DFT results

crystal; symmetry; case; theory; remark; result
Ga₃LaO₇Sr; #35; wavelength: 193, thickness: 1200, diameter: 40, bias: 3, gap: HSE06, bands: semilocal; AMSET (on r2SCAN's bands); -; "photodiode electron mobility μ_n 42.5 cm²/(V s); mobility μ_p of holes in the photodiode material 2.7 cm²/(V s)"
SrNiH3; Pm-3m; -; r2SCAN; -; E_f -0.46 eV per atom
Cs3In2Sb3; Cmcm; -; r2SCAN+rVV10; -; E_f -0.50 eV per atom
Pb₂PoTe; #123; -; r2SCAN+rVV10; -; "density 8.85 g/cm³; energy relative to competing phases 4 meV atom⁻¹; cohesive energy 3.20 eV per atom"
N₂O₉Si₆; #167; -; r2SCAN+rVV10; -; "density 2.60 g/cm³; energy relative to competing phases 9 meV atom⁻¹; cohesive energy 6.47 eV per atom"
tantalum monoxide (TaO); #221; -; r2SCAN, intrinsic part, bands filled at 300 K; -; "spin Hall conductivity (r2SCAN) -136 ħ/e S/cm; SHC for spin along the spin-current direction (r2SCAN) 0 ħ/e S/cm"
GaLa₂O₇Sb; #74; -; HSE06; -; calculated bandgap energy 3.94 eV
Be₂GeN₄Si; #4; -; r2SCAN; -; magnetization M 0.00 μ_B/atom
B₄Os₄Sr; #86; -; r2SCAN; the magnetic order is undecided; "largest local moment 0.12 μB; saturation magnetisation μ_0M_s 0.07 T; absolute DOS spin polarization at E_F 11 %; FM stabilisation energy against the most favourable competing order 1 meV per magnetic atom"
ErSe₂Tl; #166; -; PBEsol, with HSE06's band energies; -; "acoustic phonon contribution to electron resistivity (to the nearest 5%) 10 %; electron momentum relaxation time 9 fs; electron mobility along the highest-mobility axis (full matrix elements) 22 cm²/(V s); thermopower magnitude at an electron density of 10¹⁸ cm⁻³ from the same model 580 uV/K; electron density-of-states effective mass (HSE06) 2.57 m₀; μ_e ⊥ c (tetragonal, trigonal or hexagonal) 18 cm²/(V s)"
zirconium dichloride (ZrCl₂); #194; -; HSE06; -; calculated E_g^dir 2.01 eV
BaFe3PtSb12; R-3; temperature: 300, grain: 50; Boltzmann equation in PET-MAD, on a structure that the potential relaxed and DFT didn't; -; "average phonon thermal conductivity at 300 K from Boltzmann transport with an ML potential 7.42 W m⁻¹ K⁻¹; κ_L along the highest-κ_L direction (BTE, MLIP, 300 K) 7.48 W m⁻¹ K⁻¹; lattice thermal conductivity along the least conductive direction at 300 K (BTE, machine-learned potential) 7.39 W m⁻¹ K⁻¹; anisotropy factor κ_lat(max)/κ_lat(min) at T = 300 K from the BTE with MLIP force constants 1.01; isotropic average of κ_l at 300 K in the absence of isotopic disorder (MLFF-based Boltzmann transport calculation) 7.46 W m⁻¹ K⁻¹; average phonon linewidth-to-frequency ratio at 300 K from the Boltzmann transport equation with a machine-learned interatomic potential 0.69 %"